SiO₂(101) (α-cristobalite, 4.9 single silanols/nm²), band of the O-H stretch of OH bonded to Hf and O (one mode per cell) at the reacting site after the step O-HfCl3* + H2O2 → O-HfCl2(OOH)* + HCl (earlier: HfCl4 binds at O-H and loses Cl as HCl), computational cell 1.6 nm² in area by HSE06-D3(BJ) (remark: such values missed their lab check in r2SCAN+rVV10; the product may have lower forms) → harmonic frequency 3720 cm^-1